Computed values

* SiCl4 on Si-precovered (15.6 nm⁻²), Si-terminated NiSi2(111), lateral cell area: 1.15 nm²: rev-vdW-DF2 length of the longest Cl-Si bond within the adsorbed species 2.04 angstrom
* SiH2Cl2 adsorbate on a tetragonal WSi2(112) slab with Si termination and a pre-existing Br adlayer of 6.4 atoms nm⁻², lateral cell area: 1.24 nm²: rev-vdW-DF2 (remark: the surface itself rearranges; an adsorbed state may be short-lived; the layer has a lower arrangement that the search missed) length of the longest Cl-Si bond within the adsorbed species 2.07 angstrom, d(Si–H) in the adsorbate 1.48 angstrom
* SiHCl3 adsorbed on Si-terminated PtSi(011) (axes b < a < c) precovered with 3.8 CH3 per nm², lateral cell area: 1.58 nm²: rev-vdW-DF2 length of the longest Cl-Si bond within the adsorbed species 2.06 angstrom, d(Si–H) in the adsorbate 1.48 angstrom
* SiHCl3 adsorbed on Ni/Si-terminated NiSi(111) precovered with 1.9 (EtCp) per nm², lateral cell area: 1.54 nm²: rev-vdW-DF2 length of the longest Cl-Si bond within the adsorbed species 2.06 angstrom, d(Si–H) in the adsorbate 1.48 angstrom